First-principles data

| crystal | case | theory | remark | harmonic frequency ω [cm⁻¹] |
|---|---|---|---|---|
| α-cristobalite SiO₂(101) with a single-silanol density of 4.9 nm⁻² | band of the Si-O stretch of O bonded to Hf and Si (mixed with the Hf-O stretch of O bonded to Hf and Si; one mode per cell) at the reacting site after the step O-HfCl3* + tBuOH → O-HfCl2(OtBu)* + HCl (earlier: HfCl4 binds at O-H and loses Cl as HCl), simulation cell of 1.6 nm² | PBEsol | such values missed their lab check in r2SCAN+rVV10; the product may have lower forms | 1016 |